Computed values

SiO$_2$-covered Si(001), Si atom (bonded to 1 Cl at 2.06 Å and 3 Si at 2.32 to 2.41 Å; bonded to the added Cl; 0.8 Å into the Si from the interface) at a Si dangling bond (backed by three Si, a model of the Pb1 centre) with added Cl (charge 0; at the interface) in a stack / PBEsol ΔSCF on HSE06 geometries (remark: atoms' shifts narrowly missed their lab check; one small model of the interface; the frozen core made Si's shifts 12% too large in test molecules) / Si 2p binding energy shift with respect to the average in the interior of defect-free silicon 0.80 eV / Si 2p binding energy shift due to initial-state effects, relative to the line averaged over the silicon interior before the defect is introduced 0.49 eV / Si 2p XPS shift, screening part (ref. average peak position inside defect-free silicon) 0.31 eV